Simulation summary

Crystal  Space group  Case  Functional  Remark  Franck–Condon energy E_FC in final charge state +2, from the ground-state geometry of initial charge state +1 [eV]  Huang–Rhys factor in charge state +2, starting from the geometry of charge state +1  Effective phonon frequency ħΩ for charge state +2 in the +2/+1 configuration coordinate diagram [meV]  Franck–Condon energy E_FC in final charge state +1, from the ground-state geometry of initial charge state +2 [eV]  Huang–Rhys factor in charge state +1, starting from the geometry of charge state +2  Effective phonon frequency ħΩ for charge state +1 in the +2/+1 configuration coordinate diagram [meV]
monoclinic HfO2  P21/c  Ir on Hf's site, net spin 3 μB at charge +2 and 2 μB at charge +1, in a metastable form at charge +1  HISS  the spin is unsure; such values missed their lab check  0.87  19  38  0.94  21  37